Calculated properties

Q: What does r²SCAN give for the Σ51 (772)[1-10] symmetric tilt grain boundary in bcc Mo?
A: The largest interstitial void radius, measured to the nearest nucleus is 2.14 Å.

Q: What does r²SCAN give for the Σ3 (110)/(114)[1-10] asymmetric tilt grain boundary in fcc Au?
A: The largest interstitial void radius, measured to the nearest nucleus is 2.20 Å.

Task: estimate the r²SCAN result for the asymmetric 64° boundary between (8 -9 1 12)- and (3 2 -5 -18)-terminated grains of hcp Ru.
Answer: largest interstitial void radius (void center to nearest nucleus) 2.22 Å

Q: What does r²SCAN give for the symmetrical tilt grain boundary (22-41)[1-100] in hcp titanium (remark: r2SCAN puts another bulk phase lower; may depend on the cell's size)?
A: The largest interstitial void radius, measured to the nearest nucleus is 2.07 Å.